Simulation summary

When Na$_5$PbSb [#160] is calculated with r2SCAN meta-GGA, the states at Fermi level is 0.358 per eV per atom.
We ran r2SCAN meta-GGA on Be2BN [P-3m1] and found that its states at Fermi level is 0.086 per eV per atom.
We ran r2SCAN meta-GGA on Li5Si [P6/mmm] and found that its states at Fermi level is 0.409 per eV per atom.
When ThAuSn [#44] is calculated with r2SCAN meta-GGA, the states at Fermi level is 0.345 per eV per atom.
We ran r2SCAN+rVV10 on Cu2AgAu7AlO2 [P3m1] and found that its states at Fermi level is 0.207 per eV per atom.
When SrRh$_2$P$_2$ [#139] is calculated with r2SCAN meta-GGA, the states at Fermi level is 0.577 per eV per atom.
We ran r2SCAN meta-GGA on HfNiSb [#62] and found that its states at Fermi level is 0.477 per eV per atom.
We ran r2SCAN meta-GGA on NbRuP [Pnma] and found that its states at Fermi level is 0.22 per eV per atom.
When BaPdH$_3$ [#221] is calculated with r2SCAN meta-GGA, the states at Fermi level is 0.148 per eV per atom.
When CaMgPb$_2$ [#225] is calculated with r2SCAN meta-GGA, the states at Fermi level is 0.383 per eV per atom.